Simulation summary

Compound  System  Method  Remark  Computed In s in-gap level position (majority spin, mean) relative to the valence band maximum [eV]  Computed bottom of the In s in-gap level in the majority-spin channel, referenced to the valence band maximum [eV]  Computed top of the majority-spin In s impurity band in the band gap, measured from the valence band maximum [eV]  Filling fraction of the majority-spin In s state in the bandgap [%]  In site projection of the spin-majority In s-derived gap state [%]
cubic ZnS (F-43m) with In/(In+Zn) = 6.25% (1.6×10²¹ cm⁻³)  regularly spaced neutral dopants, constrained to the pristine r2SCAN cell, no SO coupling  HSE06 on r2SCAN geometries  not checked against measurements  2.84  2.75  2.87  100  43